Computed values

Formula & Space group & Method & Result \\
\hline
Na$_{2}$SrCdSb$_{2}$ & Pmc2$_{1}$ & DFT (r2SCAN) & electron density-of-states effective mass 0.11 mₑ; electron effective mass in the lightest direction 0.10 mₑ; heaviest principal electron mass 0.16 mₑ; splitting between the lowest and next conduction bands at the conduction band minimum 0.59 eV; valence-band DOS effective mass 1.33 mₑ; minimum eigenvalue of the hole effective-mass tensor 0.21 mₑ \\
Rb$_{2}$HfAs$_{2}$ & Ibam & r2SCAN, of the electrons alone, at long wavelengths & birefringence 0.810; n 2.355 \\
TbRb$_3$Cl$_6$ & R3, #146 & r2SCAN, of the electrons alone, at long wavelengths & n 1.529; birefringence 0.008 \\
BeThB$_{2}$O$_{6}$ & P2$_{1}$ & DFT (r2SCAN) & density 6.90 g/cm3; formation energy with respect to competing phases 50 meV/atom; atomisation energy per atom 7.04 eV/atom \\
Sr(N$_{3}$)$_{2}$ & R$\bar{3}$m & hybrid DFT (HSE06) & calculated smallest direct band-gap energy E$_{g}$,dir 5.60 eV \\
K2NiF4-type Ca2GeO4 & I4/mmm & DFT (r2SCAN) & magnetic moment 0.0 μB/atom \\
NaSrBiI2 & P4/nmm & r2SCAN+rVV10, for its lowest face & surface energy γ 0.18 J/m²; work function Φ 3.79 eV \\
FrCl3 & R-3m & r2SCAN+rVV10 & orientation-averaged dn/dp 56.46 10⁻³ per GPa; maximum acousto-optic figure of merit M$_{2}$ for longitudinal waves 232.84 10⁻¹⁵ s³/kg; max. Brillouin FOM (n⁷p²/ρv) 1564.4 10⁻⁹ m² s/kg \\